Calculated properties

| compound | system | theory | remark | result |
|---|---|---|---|---|
| bare Rh(111) | band of the Mo-F stretch of F bonded to Mo and Rh (mixed with the skeletal bend at Rh bonded to F and 9 Rh; the lower in wavenumber of 2 such; one mode per cell) at the reacting site after the step MoF6 → MoF5* + F*, 1.0 nm² cell | rev-vdW-DF2 | such values missed their lab check in r2SCAN+rVV10; the product may have lower forms | harmonic wavenumber 376 cm-1 |
| uncovered MgO (100) crystal face | etch step SOCl2(g) → Cl (on 1 Mg) + SOCl (on 2 Mg and 1 O), with the surface's Mg-O parted (SOCl2 breaking its S-Cl bond), 1.41 nm² cell | HSE06-D3(BJ)//r²SCAN+rVV10 | - | calculated gap of the thin slab with its surface states (before the step) 4.87 eV; highest occupied level of the slab (before the step, relative to vacuum) -6.11 eV; lowest unoccupied level of the slab (before the step, relative to vacuum) -1.24 eV; calculated gap of the thin slab with its surface states (at the transition state) 2.77 eV; calculated gap of the thin slab with its surface states (with the products adsorbed) 3.39 eV |
| Ti-substituted Pca2₁ Hf₀.₅Zr₀.₅O₂, 12.5% of cation sites | (001) film at 0% biaxial strain, one quasi-random Hf14Zr14Ti4O64 cell, uniform polarization reversal with oxygen crossing the cation planes, through Pbcm | r²SCAN+rVV10 | - | mean travel of the anions relative to the cations 0.709 Å; effective charge of an anion over its travel -2.03 e |
| homogeneous gas reaction SiCl(CH₃)₃ + GeH₂ → CH₃GeH₂SiCl(CH₃)CH₃ (bond insertion) | - | PW6B95-D3(BJ)//ωB97X-D3(BJ) | the same calculation in ωB97M-V missed its lab check on activation energies | activation enthalpy at 298 K (from separated reactants, singlet path) 67.1 kJ/mol |
| F diffusion into the Al-terminated θ-CuAl₂(001) surface | 1.4 F atoms/nm², from its most stable site on the surface to that up to 2.15 Å deep | BEEF-vdW + harmonic transition-state theory on rescaled rev-vdW-DF2 geometries and vibrations | not checked against measurements; not fully relaxed | log10 of the rate constant in s⁻¹ (200 °C) -11.6; log10 of the rate constant in s⁻¹ (300 °C) -7.4; log10 of the rate constant in s⁻¹ (400 °C) -4.4 |
| clean Al(111) | ordered monolayer of the thiol C11H22S (R-SH → RS* + ½ H2, R = undec-10-enyl), 4.15 molecules per nm², 2 per cell | rev-vdW-DF2 | not checked against measurements | work function of the uncoated surface 4.23 eV |
| 4H-SiC | Al–F complex (Al_Si–Fᵢ), on the hexagonal site of Si, net spin 0 μB at charge 0 and 1 μB at charge -1, in a metastable form at charge 0 | HISS | one charge is never the lowest (negative U) | mass-weighted displacement ΔQ between the charge states (0/-1) 7.61 amu^½ Å; largest displacement of an atom between the charge states (0/-1) 1.61 Å |
| Ti vacancy in a stack of monoclinic HfO2(010) between TiN(001) electrodes with 7.5 more O per nm² | in the electrode's outer plane at interface 1, at a site bonded to 5 N + 1 O, 9.4×10¹³ per cm² | r2SCAN | one site in one model; includes another atom's leaving its site | shortest distance across the vacancy, N-N 2.84 Å |
| wurtzite GaN alloyed with Be and Hf at 16.7% and 16.7% of the cation sites, respectively | stress-free, one quasi-random Ga32Be8Hf8N48 cell | LDA | the same calculation in HSE06 missed its lab check | calculated band gap (counting any defect levels) 2.20 eV |
| La₂O₃ (0001) (hexagonal, hydroxylated, 10.0 OH/nm²) | reaction OH* + tBuOH → OtBu* + H2O (surface group's replacement), 1.20 nm² cell | r²SCAN+rVV10 | not checked against measurements; no saddle was found; the barrier may be largely the molecule's release from another site; the product isn't quite the equation's | activation barrier (from the adsorbed state) 1.19 eV |
| the aqueous oxidation of the Ge-Ge bond of GeH2(GeH3)-GeH3 (a cluster model of germanium) by HO2⁻ | 2 further explicit waters, etchant at 1 mol/L, one-step oxidation | r²SCAN-D4/SMD//B3LYP-D4 | this method missed its lab check | Gibbs energy of the reactant complex relative to the separated reactants (25 °C) 27.2 kJ/mol; Gibbs energy of the transition state relative to the separated reactants (2 Ge-O bonds form, Ge-Ge breaks, O-O breaks and H transfer, 25 °C) 78.3 kJ/mol; Gibbs energy of the product complex relative to the separated reactants (25 °C) -315.9 kJ/mol |
| In-Ga-O in the amorphous phase (In:Ga at. ratio 1:1) | Ga atom (bonded to 4 O; 3.23 Å from the defect) at interstitial H (charge -1; as H on metal; nearest metals In at 1.8 Å, Ga at 2.9 Å, Ga at 3.0 Å, Ga at 3.2 Å and Ga at 3.3 Å) | HSE06 on r²SCAN geometries | such values missed their lab check; a learned potential made the glass; usually not the lowest form at this charge | quadrupole coupling C_Q of ⁷¹Ga -17.4 MHz |